DFT results

alpha-Mg2C3, selenium in an interstitial position (Se_i) by the study of a defect (r2SCAN, against HSE06's band edges) → defect formation enthalpy at mid-gap E_F under the growth conditions most favourable to the defect 5.58 eV, energy to form the interstitial from its elemental reservoir at a mid-gap Fermi level 2.63 eV
Ag4CdGe2S7 (Cc), interstitial Cl by the study of a defect (r2SCAN, against HSE06's band edges) → defect formation enthalpy at mid-gap E_F under the growth conditions most favourable to the defect 1.79 eV, energy to form the interstitial from its elemental reservoir at a mid-gap Fermi level 0.59 eV
monoclinic ZrO2, oxygen interstitial (O_i) by the study of a defect (r2SCAN, against HSE06's band edges) → defect formation enthalpy at mid-gap E_F under the growth conditions most favourable to the defect 2.08 eV, energy to form the interstitial from its elemental reservoir at a mid-gap Fermi level 0.98 eV
stannite Cu2CdSnTe4, magnesium in an interstitial position (Mg_i) by the study of a defect (r2SCAN+rVV10, against HSE06's band edges) → defect formation enthalpy at mid-gap E_F under the growth conditions most favourable to the defect 1.91 eV, energy to form the interstitial from its elemental reservoir at a mid-gap Fermi level 0.08 eV
ScAl3N4 (Amm2), Ni on Al's site by the study of a defect (r2SCAN, against HSE06's band edges) → defect formation enthalpy at mid-gap E_F under the growth conditions most favourable to the defect 2.55 eV
layered monoclinic GeS2, phosphorus incorporated on the sulfur sublattice (PS) by the study of a defect (r2SCAN+rVV10, against HSE06's band edges, with one trapped carrier's self-interaction removed) → defect formation enthalpy at mid-gap E_F under the growth conditions most favourable to the defect 1.15 eV
Y3BiO6 (R-3), V on Y's site by the study of a defect (r2SCAN, against HSE06's band edges) → defect formation enthalpy at mid-gap E_F under the growth conditions most favourable to the defect 2.46 eV
Mg2SnGeP4 (No. 82), silicon incorporated on the phosphorus sublattice (SiP) by the study of a defect (r2SCAN, against HSE06's band edges) → defect formation enthalpy at mid-gap E_F under the growth conditions most favourable to the defect 2.25 eV